1. BaMgO2 (Pnma): HISS+SOC (remark: doubtful) orientationally averaged effective hole mass (harmonic average) 1.322 m₀
2. RbBrF2 (R-3m): N12 orientationally averaged effective hole mass (harmonic average) 3.271 m₀
3. K2Mg2AsBi (P4mm): HLE17 (remark: doubtful) orientationally averaged effective hole mass (harmonic average) 0.617 m₀
4. LiBa2Sr2B3N6 (Fmmm): hybrid DFT (HSE06) orientationally averaged effective hole mass (harmonic average) 0.744 m₀
5. Ag6Ga4Al2Se9S3 (P1): DFT (r2SCAN) orientationally averaged effective hole mass (harmonic average) 0.415 m₀, excess enthalpy over a mechanical mixture of I-4 Ag3Ga2AlSe6 and I-4 Ag3Ga2AlS6 2.568 meV atom⁻¹
6. InAl4P3Sb2 (R3m): SOGGA orientationally averaged effective hole mass (harmonic average) 0.221 m₀
7. Fr3KCl4 (Cmmm): LAK (remark: doubtful) orientationally averaged effective hole mass (harmonic average) 1.349 m₀
8. Ba2Sr2SnS5 (Cm): DFT (LDA) (remark: doubtful) orientationally averaged effective hole mass (harmonic average) 0.415 m₀
9. KRhSeS (C2/m): SOGGA orientationally averaged effective hole mass (harmonic average) 1.255 m₀, Voigt–Reuss–Hill shear modulus 33.40 GPa, E_Hill 85.61 GPa, Hill-averaged Poisson ratio 0.281, longitudinal sound velocity vl (polycrystalline) 4.673 km/s, polycrystalline shear wave velocity 2.577 km/s
10. Sr3Zr2PbO9 (P-3m1): DFT-PBEsol orientationally averaged effective hole mass (harmonic average) 1.218 m₀
11. Sr2SnI6 (C2/m), 2D form, thickness of 2 layers: r²SCAN+D3(BJ) orientationally averaged effective hole mass (harmonic average) 1.170 m₀
12. Sb2S2Te (R3m): rVV10 (remark: doubtful) orientationally averaged effective hole mass (harmonic average) 0.252 m₀
13. In2Ga2SSe3 (Pm): r²SCAN+D3(BJ) orientationally averaged effective hole mass (harmonic average) 0.310 m₀
14. In3GaTeSeS2 (Pm): TASK orientationally averaged effective hole mass (harmonic average) 0.537 m₀
15. TaMoReSe6 (Cm): rVV10 orientationally averaged effective hole mass (harmonic average) 1.220 m₀, Voigt–Reuss–Hill shear modulus 29.73 GPa, E_Hill 74.23 GPa, Hill-averaged Poisson ratio 0.248
16. Fr5Br2I3 (C2/m): SOGGA (remark: doubtful) orientationally averaged effective hole mass (harmonic average) 1.625 m₀
17. KAg3ZrSe4 (P-43m): DFT (r2SCAN) orientationally averaged effective hole mass (harmonic average) 0.712 m₀, Voigt–Reuss–Hill shear modulus 3.49 GPa, E_Hill 10.08 GPa, elastic constant C11 48.16 GPa, elastic constant C12 22.73 GPa, elastic constant C44 0.86 GPa
18. In2SSe2 (C2/m), 2D form, thickness of 2 layers: DFT (LDA) (remark: doubtful) orientationally averaged effective hole mass (harmonic average) 0.265 m₀
19. InAl3Ga2Se5S (Cm): r²SCAN+D3(BJ) orientationally averaged effective hole mass (harmonic average) 0.430 m₀, excess enthalpy over a mechanical mixture of Cm InGa5Se5S and Cm InAl5Se5S -20.80 meV atom⁻¹
20. Sn2PbMg2Se2Te3 (Immm): DFT-PBEsol orientationally averaged effective hole mass (harmonic average) 0.127 m₀
21. Gd3YSc4O12 (Pm): hybrid DFT (HSE06) orientationally averaged effective hole mass (harmonic average) 0.979 m₀, highest spin magnetic moment among all atomic sites 6.931 Bohr magnetons, excess enthalpy over a mechanical mixture of Pnma GdScO3 and Pnma YScO3 0.581 meV atom⁻¹
22. CaMg2S3 (P-3m1): DFT-PBEsol orientationally averaged effective hole mass (harmonic average) 0.505 m₀, Voigt–Reuss–Hill shear modulus 47.03 GPa, E_Hill 115.8 GPa, elastic constant C11 131.6 GPa, elastic constant C12 41.02 GPa
23. Pb5S2I6 (C2/m): rVV10 orientationally averaged effective hole mass (harmonic average) 0.802 m₀
24. K3Na3AsP2H3 (R3): DFT (r2SCAN) orientationally averaged effective hole mass (harmonic average) 1.022 m₀, Voigt–Reuss–Hill shear modulus 9.23 GPa, E_Hill 23.76 GPa, highest Gamma-point phonon wavenumber of the calculated cell 2242 cm-1, Hill-averaged Poisson ratio 0.287, longitudinal sound velocity vl (polycrystalline) 4.009 km/s